First-principles data

r²SCAN with spin–orbit coupling gives RhPtCu₂ in R3̄m, No. 166 an orbital moments (spins along c, Rh) of 0.023 μB and an orbital moments (spins along a, Rh) of 0.055 μB.

r²SCAN with spin–orbit coupling gives ScSbTe₃ in Pnma, No. 62 (remark: The undoped crystal's own electrons and holes change the coefficient by 10 μV/K or more up to 10¹⁸ per cm³ at 600 K and up to 10¹⁹ at 900 K, and the second set's often at heavier doping and lower temperature too. Those values hang on the gap, and on giving electrons and holes the same relaxation time. r2SCAN usually makes a gap too narrow. HSE06 gives these bands a gap of 0.95 eV) a undoped Seebeck coefficient (c, 300 K) of -150 μV/K.

r²SCAN predicts that the 189Os Mössbauer resonance in Sc₃OsAl₃Si₂ in P6̄2m, No. 189 has a quadrupole coupling (Os) of -0.76 mm/s, a field gradient Vzz (Os) of -1.07 ×10²¹ V/m² and a field gradient's asymmetry (Os) of 0.00.

HSE06 with spin–orbit coupling gives Cd4ZnTe5 in R3m a undoped conductivity over relaxation time (a, 600 K) of 1.1e-05 ×10¹⁸ per Ω m s, a undoped conductivity over relaxation time (c, 600 K) of 9.1e-06 ×10¹⁸ per Ω m s and a undoped conductivity over relaxation time (c, 900 K) of 0.0010 ×10¹⁸ per Ω m s.

r²SCAN with spin–orbit coupling gives FeCo₃Ge in Cmcm, No. 63 an orbital moments (spins along c, Fe) of 0.048 μB and an orbital moments (spins along a, Fe) of 0.048 μB.

r²SCAN with spin–orbit coupling gives Co4Al3Ge in Pmmm a magnetic anisotropy constant of 0.020 MJ/m³ and a magnetic anisotropy energy of 0.0028 meV per magnetic atom.

r²SCAN predicts that the 193Ir Mössbauer resonance in HfTi₂NiIr₂Al₃ in Amm2, No. 38 has a quadrupole splitting (Ir) of 5.26 mm/s, a field gradient Vzz (Ir) of 34.0 ×10²¹ V/m² and a field gradient's asymmetry (Ir) of 0.16.

r²SCAN predicts that Mg6ZnVO8 in P4/mmm has a slowest magnon speed of 0.66 km/s.

r²SCAN gives LuPtP in P-6m2 a lowest plasmon of 1.25 eV, an interband onset of 1.37 eV and a width of clear window above plasmon of 0.13 eV.

r²SCAN predicts that CuAu-ordered GaAlN₂ has a refractive indices for light polarised (across c) of 2.198 and a refractive indices for light polarised (along c) of 2.194.

r²SCAN with spin–orbit coupling predicts that Y₂FeRuSi₂ in P4̄m2, No. 115 has a magnetic anisotropy constant of 0.11 MJ/m³ and a magnetic anisotropy energy of 0.077 meV per magnetic atom.

r²SCAN predicts that the 193Ir Mössbauer resonance in Ba₃SrIrO₆ in R3̄c, No. 167 has a quadrupole splitting (Ir) of -4.60 mm/s, a field gradient Vzz (Ir) of -29.1 ×10²¹ V/m² and a field gradient's asymmetry (Ir) of 0.40.

r²SCAN predicts that Mg₄IrZn in I4/mcm, No. 140 has a field gradient Vzz (Ir) of -11.5 ×10²¹ V/m² and a field gradient's asymmetry (Ir) of 0.00.

r²SCAN+rVV10 predicts that the 197Au Mössbauer resonance in SrCaAu₂Sb₂ in P3̄m1, No. 164 has a quadrupole splitting (Au) of 4.02 mm/s, a field gradient Vzz (Au) of 37.9 ×10²¹ V/m² and a field gradient's asymmetry (Au) of 0.00.

r²SCAN with spin–orbit coupling predicts that Ba3ScTe5 in P63/mcm (remark: The undoped crystal's own electrons and holes change the coefficient by 10 μV/K or more up to 10²⁰ per cm³ at 300 K, up to 10²¹ at 600 K and up to 10²¹ at 900 K, and the second set's often at heavier doping and lower temperature too. Those values, of which some even have their sign reversed, hang on the overlap, and on giving electrons and holes the same relaxation time. r2SCAN can close a real gap. HSE06 gives these bands no gap) has a undoped Seebeck coefficient with scattering by density of states (600 K) of 69 μV/K.

r²SCAN with HSE06 band edges gives Ba on La's site in BaLa2ZnO5 in I4/mcm (in the growth that favours it most) (remark: further charges may be stable) a formation energy with Fermi level at valence band top (charge 0) of 1.20 eV and a formation energy with Fermi level at valence band top (charge -1) of 1.83 eV.

r²SCAN gives Li2ZnSnS4 in Pc a rms displacement along one axis at 0 K (Li) of 0.093 Å, a rms displacement along one axis at 0 K (Zn) of 0.050 Å, a rms displacement along one axis at 0 K (Sn) of 0.039 Å and a rms displacement along one axis at 0 K (S) of 0.055 Å.

r²SCAN gives La3Pt13B2 in P6/mmm a field gradient Vzz (B) of -0.30 ×10²¹ V/m², a quadrupole coupling size (B) of 0.295 MHz and a highest NQR line (B) of 0.147 MHz.

HSE predicts that the point defect Hᵢ in antifluorite Mg₂Ge in Fm3̄m, No. 225 has a transition level above valence band (+1/-1) of 0.30 eV and a transition level below conduction band (+1/-1) of 0.21 eV.

r²SCAN with HSE06 band edges predicts that interstitial Zn in CaZnO2 in Pna21 (in the growth that favours it most) has a formation energy with Fermi level in mid gap of 0.74 eV.

r²SCAN with HSE06 band edges predicts that the point defect F_O in baddeleyite-type NbON (in equilibrium with the phases into which the crystal would decompose) (remark: further charges may be stable) has a formation energy with Fermi level in mid gap of -0.57 eV.

r²SCAN predicts that the 197Au Mössbauer resonance in Nd₂AuP₂O in C2/m, No. 12 has a quadrupole splitting (Au) of 6.00 mm/s, a field gradient Vzz (Au) of 55.7 ×10²¹ V/m² and a field gradient's asymmetry (Au) of 0.32.

r²SCAN+rVV10 gives the 197Au Mössbauer resonance in Au₂Bi₃ in C2/c, No. 15 a quadrupole splitting (Au) of -0.16 mm/s, a field gradient Vzz (Au) of -1.36 ×10²¹ V/m² and a field gradient's asymmetry (Au) of 0.75.

HSE06 with spin–orbit coupling predicts that LiBaSb in P6₃/mmc, No. 194 has a undoped Seebeck coefficient (600 K) of -1 μV/K.

r²SCAN with spin–orbit coupling predicts that Hf₂MnRu in Fm3̄m, No. 225 has an orbital moments (spins along c, Hf) of -0.024 μB and an orbital moments (spins along a, Hf) of -0.023 μB.

r²SCAN predicts that the 197Au Mössbauer spectrum of Rb3AuSi4 in Pmmn has a quadrupole splitting (Au) of -5.28 mm/s, a field gradient Vzz (Au) of -49.7 ×10²¹ V/m² and a field gradient's asymmetry (Au) of 0.11.

r²SCAN+rVV10 predicts that Ba₆GeO₂ in C2/m, No. 12 has a log moment slope with log volume of -0.61.

r²SCAN with spin–orbit coupling gives Ge₃TeSe₂ in P3m1, No. 156 (remark: The undoped crystal's own electrons and holes change the coefficient by 10 μV/K or more up to 10¹⁸ per cm³ at 600 K and up to 10¹⁹ at 900 K, and the second set's often at heavier doping and lower temperature too. Those values, of which some even have their sign reversed, hang on the gap, and on giving electrons and holes the same relaxation time. r2SCAN usually makes a gap too narrow. HSE06 gives these bands a gap of 0.55 eV) a undoped Seebeck coefficient (a, 900 K) of 11 μV/K.

HSE gives a cubic ZnS(110)/cubic SiGe(110) heterostructure, fit 2 (remark: this method missed its lab check) a conduction offset (film less substrate) of 0.30 eV.

r²SCAN predicts that CuAuGa₂S₄ in I4̄, No. 82 has a quadrupole coupling size (Au) of 45.0 MHz and a highest NQR line (Au) of 22.5 MHz.

r²SCAN gives Ir₃Zn in Imm2, No. 44 a width of hyperbolic range of 0.00 eV.

r²SCAN gives the 197Au Mössbauer resonance in CaAu₂Ga₂ in I4/mmm, No. 139 a quadrupole splitting (Au) of 0.15 mm/s.